Relaxed structures from a DFT study of these cases, among others:
- the reaction HCl(g) → HCl(surface, split or whole) on initially bare monoclinic WO3(001), after adsorbing 0.9 HCl per nm²
- the reaction HCl(g) → HCl(surface, split or whole) on initially bare monoclinic WO3(001), after adsorbing 1.8 HCl per nm²
- the removal of one surface atom as WO2Cl2(g) on initially bare monoclinic WO3(001), after adsorbing 1.8 HCl per nm²
- the removal of one surface atom as H2O(g) on initially bare monoclinic WO3(001), after adsorbing 1.8 HCl per nm²
- the reaction HCl(g) → HCl(surface, split or whole) on initially bare monoclinic WO3(001), after adsorbing 2.8 HCl per nm²
- the removal of one surface atom as WO2Cl2(g) on initially bare monoclinic WO3(001), after adsorbing 2.8 HCl per nm²
- the removal of one surface atom as H2O(g) on initially bare monoclinic WO3(001), after adsorbing 2.8 HCl per nm²
- the reaction HCl(g) → HCl(surface, split or whole) on initially bare monoclinic WO3(001), after adsorbing 3.7 HCl per nm²

They can include metastable forms and reference structures, such as a clean host or a free molecule. Learned potentials proposed many of the starting structures, and made any amorphous part.

The surface at one coverage (Cl6H6O96W32), relaxed in r2SCAN+rVV10 with the first 64 atoms held:
140
Lattice="10.4162 0 0 -0.0416 10.4161 0 0 0 35" pbc="T T F"
O 4.424 1.112 2
O 9.318 1.441 2.007
O 9.612 6.32 2
O 4.089 6.649 2.007
W 4.149 1.048 3.661
W 9.277 1.123 3.662
O 8.126 4.812 3.746
O 2.88 4.854 3.699
W 4.048 6.331 3.662
W 9.336 6.256 3.661
O 2.897 10.02 3.746
O 8.067 10.062 3.699
O 2.665 2.281 3.782
O 5.561 5.127 3.781
O 7.852 7.489 3.782
O 0.332 10.335 3.781
O 7.856 2.3 4.171
O 0.109 2.528 4.24
O 5.28 2.561 4.194
O 0.368 5.108 4.168
O 2.628 7.508 4.171
O 5.297 7.737 4.24
O 0.051 7.769 4.194
O 5.555 10.316 4.168
W 1.564 3.659 4.407
W 6.673 3.763 4.408
W 6.751 8.867 4.407
W 1.444 8.971 4.408
O 9.296 0.739 5.964
O 3.805 1.02 5.976
O 4.067 5.947 5.964
O 8.992 6.228 5.976
O 1.916 3.687 6.095
O 6.723 4.072 6.104
O 7.103 8.895 6.095
O 1.494 9.28 6.104
W 4.215 0.994 7.665
W 9.344 1.102 7.664
O 0.459 2.131 7.727
O 5.624 2.179 7.667
O 8.207 2.538 7.728
O 0.05 4.708 7.725
W 9.402 6.202 7.665
W 4.115 6.31 7.664
O 5.646 7.339 7.727
O 0.395 7.387 7.667
O 2.979 7.746 7.728
O 5.237 9.916 7.725
O 3.039 2.491 8.233
O 5.211 4.751 8.222
O 2.626 5.152 8.223
O 8.226 7.699 8.233
O -0.018 9.959 8.222
O 7.813 10.36 8.223
W 1.601 3.622 8.293
W 6.707 3.693 8.293
O 7.883 5.107 8.284
W 6.788 8.83 8.293
W 1.478 8.902 8.293
O 2.654 10.315 8.284
O 4.554 1.029 9.857
O 9.432 1.367 9.868
O 9.741 6.237 9.857
O 4.203 6.575 9.868
O 6.741 3.241 9.97
O 1.21 3.588 9.991
O 1.512 8.449 9.97
O 6.397 8.796 9.991
O 3.112 4.678 11.538
O 8.299 9.887 11.538
W 9.48 0.902 11.561
W 4.141 0.983 11.562
O 2.699 2.104 11.622
O 8.355 4.646 11.588
O 5.781 5.109 11.595
W 4.251 6.11 11.561
W 9.328 6.192 11.562
O 7.886 7.312 11.622
O 3.126 9.854 11.588
O 0.552 10.318 11.595
O 0.542 5.159 12.045
O 5.729 10.367 12.045
O 7.946 2.052 12.071
O 0.117 2.494 12.134
O 5.278 2.522 12.084
W 6.826 3.489 12.122
W 1.527 3.635 12.102
O 2.717 7.26 12.071
O 0.049 7.73 12.084
O 5.305 7.702 12.134
W 1.597 8.697 12.122
W 6.715 8.843 12.102
O 9.519 0.653 13.72
O 3.974 0.888 13.74
O 4.29 5.861 13.72
O 9.161 6.096 13.74
O 1.925 3.646 13.825
O 6.905 3.864 13.819
O 7.112 8.854 13.825
O 1.676 9.072 13.819
W 9.718 0.878 15.467
W 4.103 0.975 15.501
O 5.818 1.941 15.486
O 0.725 2.006 15.512
O 8.498 2.451 15.515
W 4.489 6.086 15.467
W 9.291 6.183 15.501
O 0.589 7.149 15.486
O 5.912 7.214 15.511
O 3.269 7.659 15.516
O 0.116 4.583 15.619
O 5.303 9.791 15.619
O 3.228 2.546 15.771
O 5.38 4.552 15.832
O 2.735 5.145 15.828
O 8.415 7.754 15.771
O 0.151 9.76 15.832
O 7.922 10.354 15.828
W 6.952 3.317 15.946
W 1.669 3.72 15.86
O 7.921 5.056 15.919
W 1.723 8.525 15.946
W 6.857 8.928 15.86
O 2.692 10.264 15.919
O 6.941 3.207 17.67
O 1.712 8.415 17.67
Cl 4.467 1.021 17.99
Cl 9.56 1.123 17.954
Cl 9.654 6.229 17.989
Cl 4.331 6.331 17.954
Cl 1.569 3.509 18.098
Cl 6.756 8.716 18.098
H 0.976 0.618 18.611
H 2.646 0.583 18.622
H 6.966 4.412 18.552
H 6.164 5.826 18.611
H 7.834 5.791 18.622
H 1.737 9.62 18.552
O 1.797 0.149 18.961
O 6.984 5.357 18.961

The surface at one coverage (Cl6H6O96W32), relaxed in r2SCAN+rVV10 with the first 64 atoms held:
140
Lattice="10.4162 0 0 -0.0416 10.4161 0 0 0 35" pbc="T T F"
O 4.424 1.112 2
O 9.318 1.441 2.007
O 9.612 6.32 2
O 4.089 6.649 2.007
W 4.149 1.048 3.661
W 9.277 1.123 3.662
O 8.126 4.812 3.746
O 2.88 4.854 3.699
W 4.048 6.331 3.662
W 9.336 6.256 3.661
O 2.897 10.02 3.746
O 8.067 10.062 3.699
O 2.665 2.281 3.782
O 5.561 5.127 3.781
O 7.852 7.489 3.782
O 0.332 10.335 3.781
O 7.856 2.3 4.171
O 0.109 2.528 4.24
O 5.28 2.561 4.194
O 0.368 5.108 4.168
O 2.628 7.508 4.171
O 5.297 7.737 4.24
O 0.051 7.769 4.194
O 5.555 10.316 4.168
W 1.564 3.659 4.407
W 6.673 3.763 4.408
W 6.751 8.867 4.407
W 1.444 8.971 4.408
O 9.296 0.739 5.964
O 3.805 1.02 5.976
O 4.067 5.947 5.964
O 8.992 6.228 5.976
O 1.916 3.687 6.095
O 6.723 4.072 6.104
O 7.103 8.895 6.095
O 1.494 9.28 6.104
W 4.215 0.994 7.665
W 9.344 1.102 7.664
O 0.459 2.131 7.727
O 5.624 2.179 7.667
O 8.207 2.538 7.728
O 0.05 4.708 7.725
W 9.402 6.202 7.665
W 4.115 6.31 7.664
O 5.646 7.339 7.727
O 0.395 7.387 7.667
O 2.979 7.746 7.728
O 5.237 9.916 7.725
O 3.039 2.491 8.233
O 5.211 4.751 8.222
O 2.626 5.152 8.223
O 8.226 7.699 8.233
O -0.018 9.959 8.222
O 7.813 10.36 8.223
W 1.601 3.622 8.293
W 6.707 3.693 8.293
O 7.883 5.107 8.284
W 6.788 8.83 8.293
W 1.478 8.902 8.293
O 2.654 10.315 8.284
O 4.554 1.029 9.857
O 9.432 1.367 9.868
O 9.741 6.237 9.857
O 4.203 6.575 9.868
O 6.741 3.254 9.979
O 1.2 3.579 9.983
O 1.512 8.462 9.979
O 6.387 8.787 9.983
O 3.11 4.687 11.522
O 8.298 9.895 11.522
W 9.477 0.903 11.561
W 4.146 0.973 11.564
O 2.705 2.096 11.607
O 8.352 4.641 11.597
O 5.782 5.12 11.606
W 4.248 6.111 11.561
W 9.333 6.181 11.564
O 7.892 7.304 11.607
O 3.123 9.848 11.597
O 0.553 10.328 11.606
O 0.545 5.158 12.046
O 5.732 10.366 12.046
O 7.929 2.065 12.071
O 5.276 2.538 12.069
W 6.817 3.493 12.1
W 1.532 3.622 12.121
O 2.7 7.273 12.071
O 0.047 7.747 12.069
W 1.588 8.701 12.1
W 6.719 8.83 12.121
O 0.109 2.482 12.151
O 5.296 7.69 12.151
O 9.412 0.654 13.731
O 4.029 0.912 13.726
O 4.183 5.862 13.731
O 9.216 6.12 13.726
O 1.97 3.611 13.803
O 6.872 3.884 13.825
O 7.157 8.819 13.803
O 1.643 9.092 13.825
W 4.459 0.914 15.446
W 9.646 6.122 15.446
W 9.308 0.964 15.47
O 0.614 1.943 15.513
O 5.899 2.024 15.463
O 8.409 2.536 15.5
O 0.162 4.569 15.526
W 4.08 6.172 15.47
O 0.67 7.232 15.463
O 5.802 7.151 15.513
O 3.18 7.745 15.5
O 5.349 9.777 15.526
O 3.286 2.47 15.803
O 5.294 4.58 15.834
O 8.474 7.678 15.803
O 0.065 9.788 15.834
W 6.848 3.719 15.862
O 2.671 5.095 15.881
O 7.936 5.125 15.867
W 1.619 8.927 15.862
O 2.707 10.333 15.867
O 7.859 10.303 15.881
W 1.704 3.345 15.963
W 6.891 8.553 15.963
O 1.516 3.376 17.682
O 6.704 8.584 17.682
Cl 4.462 0.912 17.945
Cl 9.65 6.12 17.945
Cl 9.618 1.148 17.956
Cl 4.39 6.356 17.956
Cl 6.93 3.344 18.083
Cl 1.701 8.552 18.083
H 1.762 4.449 18.637
H 6.949 9.657 18.637
H 7.932 0.582 18.722
H 2.703 5.79 18.722
H 6.29 0.656 18.765
H 1.061 5.864 18.764
O 7.092 0.161 19.106
O 1.863 5.369 19.106
